We ran r2SCAN with semicore states on an O atom (bonded to 3 In and 1 Ga at 1.92 to 2.27 Å) in amorphous InGaZnO4 of low density (5.53 g/cm³) (defect-free, quenched sample 3) (remark: such values missed their lab check; a learned potential made the glass) and found that its quadrupole coupling C_Q of ¹⁷O is 1.41 MHz.